Calculated properties

[HSE06 hybrid DFT] Zn2GaAl2 (space group I4/mmm): formation enthalpy = 0.15 eV/atom
[SOGGA] Ga5N2Sb3 (space group Imm2): formation enthalpy = -0.11 eV/atom